Calculated properties

[rev-vdW-DF2] zinc-blende tantalum carbide, (110) facet, slab thickness = 8.5 Å: density of states within about 0.2 eV of the Fermi level = 0.310 states/eV per atom
[MACE-MPA-0 (machine-learned potential)] Al₂InSrSb (space group P3m1), (112̄0) facet, slab thickness = 4.5 Å: surface energy = 0.5 J/m2
[PET-OMat-S (machine-learned potential)] GeSb₂S₄ (space group R3m), point defect Ga_Ge, 1 in every 4 substituted (remark: doubtful: it includes the strain energy of another functional's geometry): substitution energy = -0.7 eV
[DFT (LDA)] NbTiC₂ (space group R3̄m), (101̄0) facet, slab thickness = 5.4 Å: density of states within about 0.2 eV of the Fermi level = 0.623 states/eV per atom